Simulation summary

formula  space group  system  functional  remark  result
gaseous Ga(OH)(Me-amd)2  -  name: bis(N,N'-dimethylacetamidinato)(hydroxo)gallium  ωB97X-D3(BJ)  -  zero-point energy E$_{ZP}$ 7.547 eV
h-BN  P63/mmc  B on N's site next to Si on B's site, at the measured lattice, charge -1  DFT (r2SCAN)  such values missed their lab check  initial-state E$_{B}$(defective) − E$_{B}$(pristine) for N 1s, averaged over 2 atoms 2.4 Å from the defect center -1.01 eV; initial-state E$_{B}$(defective) − E$_{B}$(pristine) for N 1s, averaged over 2 atoms 2.6 Å from the defect center -1.12 eV; initial-state E$_{B}$(defective) − E$_{B}$(pristine) for N 1s, averaged over 2 atoms 2.9 Å from the defect center -1.32 eV
an O vacancy near the interface of SiO2 on Si0.75Ge0.25(110) strained to Si  -  0.1 Å into the Si0.75Ge0.25 from interface 1, total charge 0, reaction: Si-Si + H2O → Si-OH + H-Si  HISS  one path at one site in one model; an end point may not be fully relaxed; not checked against measurements  E$_{a}$ (forward) 1.64 eV; reverse activation energy 2.27 eV; ΔE$_{rxn}$ -0.63 eV
pristine TiN(100)  -  ordered monolayer of the alkyne C8H6 (R-C≡CH → RCC* + ½ H2, R = phenyl), packing density 3.74 molecules/nm², 1 per supercell  rev-vdW-DF2  this kind of calculation missed its lab check; such tilts were far too large  chain tilt with respect to the substrate normal 57 °
amorphous gallium-zinc oxide (1:5 Ga:Zn)  -  O atom (bonded to 4 Zn; 3.81 Å from the defect) at an O vacancy (charge +2; the missing O was bonded to 1 Ga and 3 Zn; nearest metals Zn at 1.8 Å, Zn at 2.1 Å, Zn at 2.3 Å, Ga at 2.5 Å and Zn at 3.2 Å)  DFT (r2SCAN)  not checked against measurements; a learned potential made the glass; without the cell's charged background, about 0.2 eV higher per unit of positive charge; with the core hole its sign may differ  initial-state oxygen 1s core-electron binding energy minus its mean value in the film without defects 0.12 eV; defect-induced initial-state shift in the O 1s binding energy of the same atom 0.13 eV
hydroxylated (0001) surface of wurtzite ZnO with 5.6 bridging OH groups per nm²  -  surface Zn atom (bonded to 3 O, and to P of the adsorbate; 1.4 Å below the adsorbate-free surface's top heavy atom) beside intact adsorbed PH3, adsorbed at an areal density of 0.92/nm²  r2SCAN ΔSCF on r2SCAN+rVV10 geometries  its lab check passed, but had no case like this; the slab has an unscreened polarization field; the slab's own field lowers the top's lines by roughly 0.2 eV against the substrate's; its calibration, in a metal, may not carry over; a bond of the surface opens  E$_{B}$(Zn 2p3/2) (adsorbate-free surface E$_{vac}$ = 0, calibrated to one experimental line) 1024.52 eV
alpha-Al$_{2}$O$_{3}$  R$\bar{3}$c, No. 167  complex of a Zr atom occupying an Al lattice site and a F atom occupying an O lattice site, in the q = -2 charge state  DFT (r2SCAN)  -  Bader charge of one O atom 3.5 Å from the defect center -1.67 e
O dangling bond (backed by one Si) with Cl in place of the O near the interface of SiO2 on Si0.5Ge0.5(001) strained to Si  -  5.5 Å from interface 1 on the amorphous SiO$_{2}$ side  HISS  one site in one model; not checked against measurements  ΔE of passivation with Cl$_{2}$ and O$_{2}$ molecular references at E$_{F}$ = E$_{midgap}$(Si$_{0.5}$Ge$_{0.5}$), negative = exothermic -0.18 eV
In-Ga-Zn oxide (amorphous, 2:3:1 metal atomic ratio)  -  In atom (with a share of the trapped electrons; neighbours O at 2.13, 2.20, 2.37 and 2.42 Å; nearest metal Zn at 2.82 Å; 5.24 Å from the defect) at interstitial H (charge -1; as a hydroxyl; nearest metals Ga at 2.5 Å, In at 2.7 Å, In at 2.8 Å, In at 3.0 Å and Ga at 3.0 Å)  HSE06 on r2SCAN geometries  such values missed their lab check, which had only other elements; a learned potential made the glass; it may ionize in a larger cell; metals trap two of the electrons, and in HSE06 such forms are almost never as stable as charge +1  indium-115 quadrupolar coupling C_Q -287 MHz; electric-field-gradient (EFG) asymmetry η 0.34
4H-SiC  -  complex of a vanadium atom occupying a Si lattice site and a Si-on-C antisite defect, 4H, charge -1, spin 1, on quasi-cubic C and Si sites, C3v symmetry  r2SCAN on HSE06 geometries  -  combined contribution of all carbon atoms to the net spin magnetisation 0.17 electrons; combined contribution of all silicon atoms to the net spin magnetisation 0.23 electrons; combined contribution of all vanadium atoms to the net spin magnetisation 1.61 electrons
H-terminated Si(110) (one H per surface Si atom)  -  etch step (*Si)SiH3 + *Si-H → *Si-*Si + SiH4(g) (SiH4 leaving, with a neighbour's H; once the site has reacted with 2 H2), cell area 1.25 nm²  r2SCAN+rVV10  this method missed its lab check on desorption; may include the relief of strain in an etched pit  net energy change of the reaction ending in isolated products 0.14 eV; energy required to desorb the volatile reaction product 0.22 eV
amorphous indium-zinc oxide (1:2 In:Zn)  -  O atom (of those within 4 Å) whose 1s level changes most at an O vacancy holding one H (charge -1; with two electrons trapped on metals)  r2SCAN ΔSCF  not checked against measurements; a learned potential made the glass; most sites may ionize in a larger cell; some sites include a lasting rearrangement of the glass; most sites are probably less stable than at charge +1  1-sigma scatter of the oxygen 1s core-electron binding energy shift (ΔCEBE) across 24 sites 0.44 eV